| crystal | space group | functional | incompressibility [GPa] |
|---|---|---|---|
| AlGa2In3N6 | R3, no. 146 | DFT (PBEsol) | 157 |